DFT results

1. ScPS4 (Cmc21): r²SCAN cell volume per atom 24.6 Å3/atom